According to SCAN, the indium aluminum selenide InAlSe3 (R32) has a calculated band gap of 0.38 eV.

According to HSE06@PBE, the barium strontium fluoride BaSrF4 (R-3m) has a calculated band gap of 8.55 eV.